DFT-LDA gives a (010)-oriented film of CaSb2 (about 9 Å thick, with Ba for the outermost Ca) a WF of 3.04 eV.
DFT (PBE) predicts that the (110) surface plane of Ti3NbN4 (space group P4/mmm, no. 123) (10.8 Å film) has a WF of 2.99 eV.
DFT-LDA gives an isolated sheet of CrWMo2As4I4 (remark: doubtful) a WF of 3.54 eV.
rVV10 predicts that a (110) film of AlAs (about 8 Å thick, with N for the outermost As) has a WF of 4.96 eV.
DFT (PBE) gives the (11-20) surface plane of PtAu (space group P-6m2, no. 187) (4.2 Å film) a WF of 5.15 eV.
r2SCAN meta-GGA predicts that a Sb-for-Te substitution in a sheet of CuTe (1 in 16) has a WF of 4.70 eV.
DFT (PBEsol) predicts that the (11-20) surface plane of WC-type MoP (4.8 Å film) has a WF of 4.76 eV.
DFT-LDA gives a sheet of Ge2S2TeSe (remark: doubtful) a WF of 5.09 eV.
DFT (PBE) predicts that the (10-10) surface plane of Ti2CN (space group R-3m, no. 166) (3.5 Å film) has a WF of 3.23 eV.
MS2 gives the (0001) surface plane of MnCo2 (space group P-3m1, no. 164) (6.0 Å film) (remark: doubtful) a WF of 4.66 eV.
DFT (PBEsol) predicts that the (001) surface plane of NiSi (space group Pmmn, no. 59) (9.4 Å film) has a WF of 4.60 eV. In experiments on NiSi (Pnma), the work function is 4.84 eV.
BLYP predicts that the (010) surface of C54 TiSi2 (space group Fddd) (10.2 Å film) has a WF of 4.08 eV. Experimentally, TiSi2 (Fddd) has a work function of 3.95 eV.
revPBE gives the (110) surface of MnCoPdNi (space group Pmm2) (4.2 Å film) a WF of 4.42 eV.
DFT-LDA gives the (100) surface plane of LiAg3 (space group I4/mmm, no. 139) (7.9 Å film) a WF of 4.16 eV.
revTPSS gives the (10-10) surface plane of MgGeN2 (space group R-3m, no. 166) (5.1 Å film) a WF of 3.46 eV.
AM05 predicts that the (100) surface of TiWO4 (space group I-4m2) (5.8 Å film) has a WF of 4.11 eV.